Computed values

Compound, Symmetry, Case, Method, Result, lab value
hexagonal InNi3, -, -, r2SCAN, unit-cell edge length a 5.288 Å; c lattice constant 4.185 Å; mass density 9.535 g/cm³; mean distance to the closest neighbouring atom 2.518 Å; distance from nickel to the closest atom in its first coordination shell 2.475 Å; maximum first-shell bond length around nickel 2.813 Å, "a = 5.32, c = 4.24 Å (Ni3Sn type)"
Na3TaS4, I-42m, -, HSE06, C44 8.52 GPa; Poisson's ratio (Hill) 0.364; longitudinal sound velocity vl (polycrystalline) 3.477 km s⁻¹; shear sound speed (polycrystalline) 1.609 km s⁻¹; Debye temperature ΘD from the average sound velocity 176.8 K, -
AgCuHgSe4Sn, I-4, -, PBEsol, "lowest zone-center optical phonon frequency (negative if imaginary) 26.80 cm-1; κl,avg (300 K) 1.246 W m⁻¹ K⁻¹; κph ∥ c at room temperature 1.100 W m⁻¹ K⁻¹; κl,avg (300 K, no isotope scattering) 1.249 W m⁻¹ K⁻¹", -
Ag2HgI4, I-42m, -, SevenNet-l3i5 (machine-learned potential), formation enthalpy -0.4 eV per atom, -
Mo6NiRh, Pm-3, -, r2SCAN, "near-Fermi-level density of states (DOS, window half-width ≈ 0.2 eV) 1.190 states/eV per atom", -
ScCu3, Fm-3m, on the lattice of ScZn3, r2SCAN, mean distance to the closest neighbouring atom 2.729 Å; average distance from the Cu site to its 8 nearest neighbors 2.729 Å, -
Cr3Ge, Pm-3n, -, SevenNet-l3i5 (machine-learned potential), lowest zone-center optical phonon frequency (negative if imaginary) 140.5 cm-1, -
RuNi3Si8, Pm-3m, "+2.4% biaxial strain in the (001) plane, other dimensions held", TPSS, "near-Fermi-level density of states (DOS, window half-width ≈ 0.4 eV) 0.251 states/eV per atom", -